Simulation summary

Formula; Symmetry; Case; Theory; Remark; Result
alpha-Al2O3; R-3c; C on Al's site next to C on O's site, charge 0, C1 symmetry; r2SCAN; -; "d(C–C) at the defect 1.347 Å; total spin moment m_spin 1 Bohr magnetons"
zinc-blende ZnS(110) with one H₂S per outermost Zn, two thirds intact and one third as SH + H; -; "C atom (in C6H7N; bonded to 2 C and N) of reacted aniline (bonded to the surface, from which H2S came loose), surface coverage 0.82 nm⁻²"; r2SCAN+rVV10; "the surface is metastable, as it has a lower form; other products may be lower"; "C–C bond length 1.39 Å; d_C-N 1.44 Å; height z (z = 0 at the top heavy atom of the adsorbate-free surface) 0.9 Å"
4H-silicon carbide; -; Oᵢ-Cᵢ complex, 4H structure, net charge -1, Cs-symmetric geometry; HSE06 at r2SCAN's lattice; -; "d(C–C) at the defect 1.406 Å; O–C bond length at the defect 1.411 Å"
diamond (carbon); -; Cᵢ-Cᵢ complex, C1 geometry, q = 0; RPBE at r2SCAN's lattice; the defect has a further local mode, which wasn't calculated; "shortest C–C bond length at the defect 1.292 Å; 4th shortest C-C bond at the defect site 1.383 Å"